K3 O4 Sb1 in P2/c, #13 / DFT (PBEsol) / mean distance from K to its 2 nearest neighbours: 2.580 Å